Computed values

RbKGa2H2 (Cm)
functional: HSE06
remark: doubtful: it includes the strain energy of another functional's geometry
energy of mixing from KGaH and RbGaH in the R-3m structure: 2.015 meV/atom